Simulation summary

| Compound | Space group | Case | Method | Remark | Result |
|---|---|---|---|---|---|
| BN | F-43m | O on N's site next to S on N's site | hybrid DFT (HSE06) | - | net magnetic moment of the defect with charge +2 0 μ_B; net magnetic moment of the defect with charge 0 0 μ_B |
| ordered Hf0.5Zr0.5O2 | Pc | Al substituting for Hf paired with W substituting for Hf, ordered alloy phase | hybrid DFT (HSE06) | some electrons of Al_Hf–W_Hf(-4) may be the host's own; Al_Hf–W_Hf(-4) may not be converged | net magnetic moment of the defect with charge -4 1 μ_B |